Calculations on tetragonal MnCoPt3Ni3 [P-4m2, no. 115] with r2SCAN (remark: doubtful: it includes the strain energy of another functional's geometry) yield a formation enthalpy of -0.2 eV atom⁻¹.